compound & space group & case & functional & remark & result \\
\hline
CH$_2$CCH$_2$* + O* → CH$_2$CCH* + OH* on Mo(321) & - & - & r²SCAN+rVV10//rev-vdW-DF2 & not checked against measurements & reaction energy for separately adsorbed reactants and products 0.02 eV \\
5-layer stack of InSe in AbbA BccB CaaC AbbA BccB stacking & - & site order: bottom to top, uppercase = anion & r²SCAN+rVV10 & not checked against measurements & valence band maximum with respect to the top-side vacuum level, at 0.07 of the Γ→K distance -5.672 eV; VBM weight on layer 1 from the bottom 10 %; VBM weight on layer 2 from the bottom 25 %; VBM weight on layer 3 from the bottom 31 %; VBM weight on layer 4 from the bottom 24 %; VBM weight on layer 5 from the bottom 10 % \\
cleavage of the Si–C bond in SiF$_3$-CH$_3$, a molecular model of low-k organosilicate glass, by the F⁻ ion in water & - & extra explicit waters: 3, etchant: 1 M, mechanism: associative, path: alternative to the lowest found & ωB97M-V/SMD//B3LYP-D4 & this method missed its lab check; rough, as a constrained structure stands in for a saddle & maximum Gibbs energy rise from the reactants or any minimum to a later transition state at 25 °C 127.9 kJ mol⁻¹ \\
non-crystalline In-Zn oxide of metal composition In:Zn = 1:2 & - & O atom (bonded to 3 In and 1 Zn; 2.71 Å from the defect) at an O vacancy holding one H (charge +1; as H on metal; the missing O was bonded to 4 In; nearest metals In at 1.9 Å, In at 2.2 Å, In at 2.5 Å, Zn at 2.9 Å and In at 2.9 Å) & r2SCAN meta-GGA & not checked against measurements; a learned potential made the glass; without the cell's charged background, about 0.2 eV higher per unit of positive charge; with the core hole its sign may differ & initial-state contribution to the O 1s binding energy shift from the average over O atoms in the defect-free film 0.14 eV; initial-state ΔBE(O 1s) vs. the same atom without the defect -0.06 eV \\
solid Ca(C14H23)2(thf) (C14H23 has SMILES CC(C)c1cc(C(C)C)c(C(C)C)[cH-]1) & - & molecular crystal, space group C2/c, 2 formula units per primitive cell, hypothetical packing copied from the Sr analogue & PBE0-D4//rev-vdW-DF2 & the same calculation in rev-vdW-DF2 missed its lab check on differences between like compounds & static sublimation energy without vibrational contributions 145.0 kJ mol⁻¹; ΔH$_{sub}$(298 K) estimated as ΔE$_{static}$ − 2RT 140.0 kJ mol⁻¹; D4 contribution to ΔE$_{sub}$ (static) 160.3 kJ mol⁻¹ \\
In-Ga-Zn oxide (amorphous, 2:1:2 metal atomic ratio) & - & O atom (bonded to 2 Ga and 1 Zn; 3.49 Å from the defect) at an O vacancy holding one H (charge -1; as H on metal; the missing O was bonded to 1 In, 1 Ga and 1 Zn; nearest metals Ga at 1.8 Å, Zn at 2.0 Å, In at 2.5 Å, Zn at 3.0 Å and Zn at 3.3 Å) & HSE06 on r²SCAN geometries & such values missed their lab check; a learned potential made the glass; it may ionize in a larger cell; metals trap two of the electrons, and in HSE06 such forms are almost never as stable as charge +1; includes a lasting rearrangement of the glass; the sign means little, as η is near 1 & ¹⁷O NMR quadrupolar coupling parameter C_Q -4.12 MHz \\
CaCu5-type SrCu$_5$ & - & - & PBEsol + Boltzmann transport & the same calculation in r2SCAN missed its lab check & electrical resistivity due to phonon scattering at 373 K, current along a 16.8 uOhm cm; c-axis phonon-limited resistivity at 373 K 9.22 uOhm cm; phonon-limited electrical resistivity at 373 K, averaged over directions 13.2 uOhm cm \\
Si0.5Ge0.5(100)-(2×1), with one H on each dimer atom & - & surface Si atom (bonded to Si and 3 Ge; 1.3 Å below the surface's top heavy atom) & r²SCAN on r²SCAN+rVV10 geometries & one random arrangement of the alloy & initial-state Bader charge of Si (no core hole) 0.28 e; atoms-in-molecules (AIM) charge on Si with the core vacancy present and its charge counted -0.82 e \\
reaction Ir(acac)(CO)2* → Ir(CH3C(O)CHC(CH2)O)(CO)2* + H* on Si-terminated IrSi(011) (axes b < a < c) & - & acac: acetylacetonate & optB88-vdW//rev-vdW-DF2 & this method puts whole depositions too far uphill; a bond is so stretched that an adsorbate may be little more than its pieces & reaction energy for separately adsorbed reactants and products -0.24 eV \\
diamond cubic Si & Fd-3m & H on Si's site & r2SCAN meta-GGA & may be far off, from a poor partition & net atomic charge of H from Bader analysis, defect charge state +1 -0.70 e; net atomic charge of H from Bader analysis, defect charge state 0 -0.69 e; net atomic charge of H from Bader analysis, defect charge state -1 -0.57 e \\
MoSi$_2$ (moly disilicide) & I4/mmm & C11b phase, strained along the (100) normal, no lateral cell relaxation & RPBE & past the first instability in r2SCAN & true tensile stress at 18% strain 39.0 GPa; true tensile stress at 21% strain 39.1 GPa; true tensile stress at 24% strain 38.2 GPa \\
β-carborundum & - & Cr at an interstitial site & r2SCAN meta-GGA & - & net atomic charge of Cr from Bader analysis, defect charge state +3 1.09 e; net atomic charge of Cr from Bader analysis, defect charge state +2 0.93 e; net atomic charge of Cr from Bader analysis, defect charge state +1 0.77 e \\
gaseous GeHF2Cl & - & name: chlorodifluorogermane & ωB97X-D3(BJ) & - & zero point energy (ZPE) 0.393 eV; harmonic frequency of the softest vibrational mode 180 1/cm; max. harmonic vib. freq. 2286 1/cm \\
Si3Ge (P-4m2) with Bi on 6.25% of the Ge sites (7.5×10²⁰ cm⁻³) & - & ordered alloy, periodic array of neutral dopants, at the undoped r2SCAN lattice, no spin-orbit coupling & TASK on r²SCAN geometries & not checked against measurements & ratio of free-electron concentration to dopant concentration 1 \\
alpha-Al2O3 & R-3c & Si on Al's site next to a vacancy of O, charge 0, spin 1/2, about C1 symmetry, nucleus: Al with 5 O at 1.85 to 2.00 Å, 3.48 Å from the atom with the most spin & HSE06 hybrid DFT & this charge is never the stable one & ²⁷Al C$_Q$ -3.07 MHz; EFG asymmetry (V$_{xx}$ − V$_{yy}$)/V$_{zz}$ 0.72; ∫(ρ↑ − ρ↓) dV over the atom's Voronoi cell 0.164 electrons; net s-electron spin within the atom's projector augmented-wave sphere 0.028 electrons; PAW-sphere p spin population of the atom 0.034 electrons; N$_d$↑ − N$_d$↓ in the atom's PAW sphere 0.012 electrons \\
InGaZnO4 & P2/m & N on O's site next to Si on Ga's site, with its cations ordered, in its lowest form at each charge & HSE06 hybrid DFT & not checked against measurements & Ω$_{rel}$ for q = +2 with E$_F$ at the valence-band maximum 5.3 Å3; relaxation volume for q = +2, E$_F$ at the CBM 12.7 Å3; ∂E^f/∂ε$_{biax}$, (001) plane, tensile ε > 0, q = +2, E$_F$ = VBM 130 meV/%; strain derivative of the defect formation energy under uniaxial tension along [100], charge state +2, Fermi level at the VBM 9 meV/% \\